First-principles data

Compound	Symmetry	System	Method	Remark	Result	expt.
(010) K$_{2}$AgTaS$_{4}$ surface	Fddd, #70	film 16.9 angstroms in thickness	LDA	-	ionization energy 5.15 eV	-
(110) AgPS$_{3}$ surface	C2/m, #12	film 5.7 angstroms in thickness	vdW-DF-cx	-	theoretical E$_{g}$ (direct) 1.639 eV	-
(11$\bar{2}$0) Si$_{2}$CGe surface	P3m1, #156	film 5.2 angstroms in thickness	r2SCAN	-	surface energy σ 0.76 J m⁻²	-
chromium tantalate (CrTaO$_{4}$)	I4$_{1}$md, #109	-	PBEsol	-	maximum site-projected spin moment 2.321 μ_B	-
Si3C	P-4m2	under +1.2% of biaxial strain in the (001) plane	r2SCAN+rVV10	-	near-Fermi-level density of states (DOS, window half-width ≈ 0.4 eV) 0.097 states/eV per atom	-
ordered In$_{0.75}$Ga$_{0.25}$Se	-	free-standing 2D crystal	PBE+D3(BJ)	doubtful	ionization energy 5.98 eV	-
(110) zinc-blende mercury selenide surface	F$\bar{4}$3m, #216	film 4.3 angstroms in thickness	r2SCAN	-	ionization energy 5.55 eV	HgSe (F-43m): ionisation energy 5.8 eV (photoelectric threshold)
BC8 silicon	-	neutral O interstitial (O$_{\mathrm{i}}$), 32-atom host supercell	r2SCAN	-	theoretical energy gap between occupied and unoccupied states 0.024 eV	-
WC-type tantalum arsenide	-	-	rev-vdW-DF2	-	near-Fermi-level density of states (DOS, window half-width ≈ 0.4 eV) 0.169 states/eV per atom	-
germanium telluride (GeTe)	Pnma, #62	(100) slab, film 6.0 angstroms in thickness	PBE+SOC	doubtful	theoretical E$_{g}$ (direct) 0.870 eV	-
(100) Ti$_{2}$PtNiSi$_{2}$ surface	Pmn2$_{1}$, #31	film 7.4 angstroms in thickness	PBEsol	-	surface energy σ 2.67 J m⁻²	-
InGaSe2	P63mc	Sn substituting for Ga, under -1.5% of biaxial strain in the (0001) plane, 1 in 8	PBE+D3(BJ)	-	lattice parameter along the a axis 3.831 Å; lattice parameter c 16.59 Å; ⟨d$_{NN}$⟩ (dopant site, 4-fold coordination) 2.694 Å; atomic volume change ΔΩ/Ω$_{0}$ -0.109 %	-
PbSn$_{3}$O$_{8}$	Cmmm, #65	-	PBEsol	-	formation energy -1.55 eV atom⁻¹	-
KPb3	Pm-3m	-	PBEsol	-	ρ$_{calc}$ 8.941 g cm⁻³; mean nearest-neighbour (NN) spacing 3.514 Å; lattice parameter along the a axis 4.969 Å; average distance d$_{avg}$ from K to the 12 nearest atoms 3.514 Å; average distance d$_{avg}$ from Pb to the 12 nearest atoms 3.514 Å	-
HfZrS4	P2/m	Bi substituting for Hf, 1 in 4	PBE+D3(BJ)	-	theoretical widest gap in the density of states around E$_{F}$ 0.859 eV; theoretical energy gap between occupied and unoccupied states 0.000 eV	-
(100) BaSrZrTiO$_{6}$ surface	I$\bar{4}$, #82	film 11.4 angstroms in thickness	PBEsol	-	ionization energy 6.06 eV	-
In$_{2}$Ga$_{2}$As$_{3}$Sb	R3m, #160	Sn on the Ga site (SnGa) (next to 3 As and 1 Sb), 25% Sn substitution	PBE+D3(BJ)	-	near-Fermi-level density of states (DOS, window half-width ≈ 0.4 eV) 0.142 states/eV per atom	-
ZrTi3O8	C222	neutral Ti vacancy (site 2 of 2), 36-atom cell	PBE	-	average outward relaxation of the first-neighbor shell around the defect 0.241 Å; maximum atomic displacement in the host lattice 0.607 Å	-
ZnInAlO$_{4}$	Imma, #74	-	r2SCAN+rVV10	-	average volume per atom 11.0 Å^3/atom	-
Mg$_{2}$CdHg$_{2}$S$_{5}$	I$\bar{4}$m2, #119	-	PBE+D3	-	theoretical E$_{g}$ (direct) 1.117 eV	-
YVSi$_{2}$S$_{2}$	P4mm, #99	-	PBE	-	theoretical E$_{gap}$ 0.00 eV	-
c-boron nitride	-	-	PBE	-	static ε$_{r}$ 7.0	static permittivity 7.1 (cubic, 300 K, IR reflectivity)
(001) MnP-type palladium monogermanide surface	-	film 12.4 angstroms in thickness	PBEsol	-	near-Fermi-level density of states (DOS, window half-width ≈ 0.2 eV) 0.464 states/eV per atom	-
Al3GaP4	P-43m	-	HSE06@PBE	-	theoretical widest gap in the density of states around E$_{F}$ 2.346 eV; theoretical energy gap between occupied and unoccupied states 2.346 eV	-
(100) ordered Sn$_{0.25}$Si$_{0.75}$ surface	Pmn2$_{1}$, #31	slab thickness 8.1 Å, H-passivated	HSE06@PBE	-	theoretical E$_{g}$ (direct) 1.739 eV	-
Cd4HgTe5	Imm2	(100) surface, 7.0 Å film	PBE	-	surface energy σ 0.20 J m⁻²	-
vanadium(III) oxychloride (VOCl)	Pmmn, #59	-	PBE+D3(BJ)	-	near-Fermi-level density of states (DOS, window half-width ≈ 0.2 eV) 0.752 states/eV per atom; near-E$_{F}$ spin polarization 100 %; maximum site-projected spin moment 1.877 μ_B	ordered moment 1.48 μB (orthorhombic, for V, 4 K)
Zr$_{2}$PdZn	-	slab model of the (110) surface, about 10 Å thick, with cobalt in place of the outermost palladium	PBE	-	WF 3.67 eV	-
Fe$_{3}$Ni$_{2}$	-	slab model of the (0001) surface, thickness ≈ 8 Å, indexed as {111} in the underlying cubic cell, Mo substituted for the outermost Fe	PBEsol	doubtful	near-Fermi-level density of states (DOS, window half-width ≈ 0.2 eV) 1.190 states/eV per atom; near-E$_{F}$ spin polarization -18.34 %; maximum site-projected spin moment 2.537 μ_B	-
chromium(III) chloride (CrCl$_{3}$)	-	Mg on the Cr site (MgCr) in a sheet, 1/8 substitution	PBE	-	total spin magnetic moment of the cell 20 μ_B; maximum site-projected spin moment 2.705 μ_B	-
TiTaSi4	F222	neutral Ti vacancy, 36-atom cell	r2SCAN	-	near-Fermi-level density of states (DOS, window half-width ≈ 0.4 eV) 0.288 states/eV per atom	-
nickel monosilicide (NiSi)	Pmmn, #59	(010) slab, film 8.2 angstroms in thickness	AM05	-	N(E$_{F}$) 0.259 states/eV per atom	-